DFT results

r2SCAN predicts that LaThN2(100) surface [I41/amd] has a work function of 1.84 eV.
r2SCAN predicts that the (001) surface of BaPtZn [P4/nmm] has a work function of 1.96 eV.
PBE predicts that ScPd(111) surface [Pm-3m] has a work function of 3.43 eV.
r²SCAN+rVV10 predicts that ScPo(11-20) surface [P63/mmc] has a work function of 3.37 eV.
r2SCAN gives LaPt2Si2(102) surface [P4/nmm] a work function of 4.04 eV.
r2SCAN gives CsBa2PtAg4(01-18) surface [R-3m] a work function of 2.71 eV.
r²SCAN+rVV10 gives NaPdGa(001) surface [P4/nmm] a work function of 2.50 eV.
PBE predicts that the (110) surface of ZrCu2Cd [Fm-3m] has a work function of 4.08 eV.
r2SCAN gives the (110) surface of CaLuPd2 [Fm-3m] a work function of 3.07 eV.
PBE gives the (010) surface of WP2 [Cmc21] a work function of 4.91 eV.
r²SCAN+rVV10 predicts that the (001) surface of WSeS [Pnma] has a work function of 5.19 eV.
r²SCAN+rVV10 gives NbRuBi(001) surface [I4/mmm] a work function of 4.09 eV.